First-principles data

crystal; system; functional; remark; result
α-cristobalite SiO2 (101) with silanol number αOH = 4.9 nm⁻² (single silanols); "Br atom (bonded to Ta; Br-Ta 2.40 Å) of intact adsorbed TaBr5, areal coverage of 0.61 per square nanometer"; r²SCAN ΔSCF on r²SCAN+rVV10 geometries; not checked against measurements; "EB(Br 3d5/2) minus mean EB of the 5 Br bonded to Ta in gaseous TaBr5 -0.68 eV; Br 3d5/2 initial-state CLS relative to the Br bonded to Ta in the free TaBr5 molecule, mean of 5 such atoms -0.06 eV; bromine 3d5/2 shift, final-state (screening) part, relative to Br bonded to Ta in gaseous TaBr5, averaged over 5 such atoms -0.62 eV"
hydroxyl-covered (0001) face of alpha-Al2O3 bearing 15.3 bridged OH groups per square nanometre; "Br atom (in Br5Ta; bonded to Ta; accepting 2 H bonds from O; one of 5 alike) of reacted TaBr5 (turned into Br5HOTa (with OH from the slab, with no bond to the surface)), areal coverage of 0.73 per square nanometer"; PBEsol ΔSCF on r²SCAN+rVV10 geometries; "not checked against measurements; other products may be lower"; EB(Br 3d5/2) minus mean EB of the 5 Br bonded to Ta in gaseous TaBr5 -2.86 eV
clean m-ZrO2(-111); Br atom (bonded to 2 Zr of the surface) of reacted Br2 (split into Br (on Zr) and Br (on O and Zr)), areal coverage of 0.75 per square nanometer; PBEsol ΔSCF on r²SCAN+rVV10 geometries; "not checked against measurements; other products may be lower"; chemical shift ΔEb of the bromine 3d5/2 binding energy relative to bromine bonded to bromine in Br2 vapour -3.89 eV
bare Pt(111) slab; Br atom (bonded to 3 Pt of the surface) of reacted HBr (split into Br (on Pt) and H (on Pt)), areal coverage of 0.94 per square nanometer; PBEsol ΔSCF on r²SCAN+rVV10 geometries; "not checked against measurements; other products may be lower"; Br 3d5/2 BE shift (after adding the work function of the surface without adsorbates, reference: Br attached to H in HBr vapor) -2.46 eV
bare Rh(111) slab; Br atom (bonded to Ti, and to Rh of the surface) of intact adsorbed TiBr4, areal coverage of 1.01 per square nanometer; PBEsol ΔSCF on r²SCAN+rVV10 geometries; "not checked against measurements; partly dissociated, with a bond stretched by over 18%"; Br 3d5/2 BE shift (after adding the work function of the surface without adsorbates, reference: Br attached to Ti in TiBr4 vapor) -1.92 eV
clean Cu2O(111) slab; Br atom (bonded to Cu of the surface) of reacted HBr (split into Br (on Cu) and H (on O)), areal coverage of 0.81 per square nanometer; PBEsol ΔSCF on r²SCAN+rVV10 geometries; "not checked against measurements; another termination may be more stable; the surface is metastable, as it has a lower form; includes a rearrangement of the slab; other products may be lower"; Br 3d5/2 core-level shift (CLS) from the line of Br bound to H in gas-phase HBr -3.73 eV
Ir(111)-(2×2) with 0.25 ML of O in fcc sites; "Br atom (in Br2Si; bonded to Si, and to Ir of the surface) of reacted SiBr4 (split into Br2Si (on Ir and O) and 2 × Br (on Ir)), areal coverage of 0.98 per square nanometer"; PBEsol ΔSCF on r²SCAN+rVV10 geometries; "not checked against measurements; other products may be lower"; Br 3d5/2 BE shift (after adding the work function of the surface without adsorbates, reference: Br attached to Si in SiBr4 vapor) -1.80 eV